Calculated properties

TiRh4Zn2Si [P4/mmm]
functional: DFT (r2SCAN)
volume: 13.3 A^3/atom